Simulation summary

| Crystal | Symmetry | Functional | Result |
|---|---|---|---|
| tetragonal Ag3NiSc4 | P4/mmm, no. 123 | DFT (r2SCAN) | elastic constant (C11) 133 GPa; elastic constant (C12) 68.8 GPa; elastic constant (C13) 82.7 GPa; elastic constant (C33) 118 GPa; elastic constant (C44) 45.3 GPa; elastic constant (C66) 37.7 GPa |
| orthorhombic CoNiRhTi | Pmmm, no. 47 | DFT (r2SCAN) | energy of formation -0.46 eV per atom |